Simulation summary

| Compound | Space group | Theory | Result |
|---|---|---|---|
| CuMg4La5 | P4/mmm | r²SCAN | stiffness coefficient c11 51.6 GPa; stiffness coefficient c12 32.4 GPa; stiffness coefficient c13 30.9 GPa; stiffness coefficient c33 46.1 GPa; stiffness coefficient c44 27.9 GPa; stiffness coefficient c66 31.4 GPa |
| Ti2SrF10 | C2/c | r²SCAN | stiffness coefficient c44 18.5 GPa; stiffness coefficient c55 58.7 GPa; stiffness coefficient c66 25.9 GPa; stiffness coefficient c15 -4.8 GPa; stiffness coefficient c25 -10.8 GPa; stiffness coefficient c35 -5.9 GPa |